## Y2PtCu (space group #31)
r²SCAN results
DOS(E_F) (with SOC): 0.65 per eV per atom
cohesion energy calculated with SO coupling: 5.13 eV per atom

## PdPt3Al4 (space group #146)
r²SCAN results
DOS(E_F) (with SOC): 0.17 per eV per atom

## La3Pd8Au (space group #160)
r²SCAN results
DOS(E_F) (with SOC): 0.30 per eV per atom

## HfNbPd (space group #129)
r²SCAN results
DOS(E_F) (with SOC): 0.73 per eV per atom